We ran r2SCAN+rVV10 on the reaction I* + H* → HI(g) (recombinative desorption) at facing atoms of two dimer rows (Ge-I and Sn-H) on H/Ge(001)-(2×1), H-covered everywhere but the reaction site (2.56 nm² cell) (remark: not checked against measurements; its electronic state is in doubt) and found that its ΔE to the non-interacting products (reaction energy) is 2.38 eV and its product desorption energy is 0.32 eV.
When a single platinum adatom at the B-type step edge, with its triangular microfacet, on titanium (0001) is calculated with transition-state theory on RPBE with PBEsol's prefactor (remark: the same calculation in r2SCAN+rVV10 missed its lab check on barriers; the prefactor is assumed, and may be tenfold off), the interlayer mass-transport rate per path, exchange mechanism, downward, at 25 °C is 32000 s⁻¹, the interlayer mass-transport rate per path, exchange mechanism, downward, at 100 °C is 1.2e+06 s⁻¹, the interlayer mass-transport rate per path, exchange mechanism, downward, at 250 °C is 7.3e+07 s⁻¹ and the interlayer mass-transport rate per path, exchange mechanism, downward, at 400 °C is 7.2e+08 s⁻¹.
We ran DFT-HSE06 on a boron–boron defect pair (B<sub>Al</sub>–B<sub>Al</sub>) in w-AlN (charge -1, spin 1/2, about C1 symmetry, nucleus: B with 4 N at 1.52 to 1.72 Å, part of the defect, 3.79 Å from the atom with the most spin) (remark: this charge is never the stable one) and found that its boron-11 quadrupole coupling constant (QCC) is -1.38 MHz, its EFG asymmetry parameter η is 0.19 and its spin density integrated over the atom's Voronoi cell is 0.000 electrons.
We ran PBEsol ΔSCF on r2SCAN+rVV10 geometries on a C atom (bonded to 3 H and Al; C-Al 1.99 Å) of intact adsorbed AlMe3 on bare monoclinic HfO2(-111) (coverage 0.76 per nm²) (remark: not checked against measurements) and found that its ΔE<sub>B</sub>(C 1s) relative to gaseous Me3Al (reference C bound to 3 H and Al) is -1.21 eV.
We ran rev-vdW-DF2 on an ordered monolayer of the carboxylic acid C7H5F9O2 (R-COOH → RCOO* + H*, R = 1H,1H,2H,2H-perfluorohexyl, H* on a surface anion) on clean (101) facet of anatase-phase TiO<sub>2</sub> (2.58 molecules per nm², 1 per cell) (remark: this kind of calculation missed its lab check) and found that its ML thickness (top atom of uncoated substrate to top atom of film, leaving out H) is 7.3 Å.
When Al(CH<sub>3</sub>)<sub>2</sub>Cl* on Al/Ir-terminated IrAl(110) precovered with 9.8 F*/nm² (1.02 nm² cell) is calculated with rev-vdW-DF2 (remark: this method missed its lab check on clean surfaces; the surface itself rearranges; the layer rearranges into a higher form than its reference, and a lower one may exist; an adsorbed state may be short-lived; it may split as it lands; the layer has a lower arrangement that the search missed; the search may have missed a lower arrangement of the layer; may include a further rebuilding of the surface), the surface binding energy of the adsorbate, E<sub>b</sub> (negative if bound) is -2.53 eV and the ΔE<sub>ads</sub> relative to the clean surface (positive = weaker adsorption) is -0.60 eV.
We ran r2SCAN on HSE06 geometries on a nitrogen–niobium defect pair (N<sub>O</sub>–Nb<sub>Zr</sub>) in monoclinic ZrO<sub>2</sub> (charge +1, spin 1/2, on the O site with 3 Zr at a mean 2.09 Å, about C1 symmetry, nucleus: Nb with 6 O at 1.91 to 2.23 Å and 1 N at 2.02 Å, part of the defect, 2.02 Å from the atom with the most spin) (remark: transition-metal guests' couplings missed their lab check; this charge is never the stable one; in a test radical the isotropic part was over 25% off the all-electron value) and found that its ⁹³Nb isotropic hyperfine coupling constant is -50.3 MHz and its axial part (A∥ − A<sub>iso</sub>)/2 of the niobium-93 hyperfine tensor is -2.72 MHz.
When single S atom on free-standing 1L h-BN with a four-atom vacancy of one N plus its three first neighbours (where it lands) is calculated with RPBE-D3(0) on r2SCAN+rVV10 geometries (remark: bonds of the sheet break open), the total m<sub>spin</sub> is 2 μ_B, the magnitude of the largest atomic moment opposing the main one, in its PAW sphere is 0.17 μ_B and the largest absolute atomic moment inside the PAW augmentation sphere is 0.38 μ_B.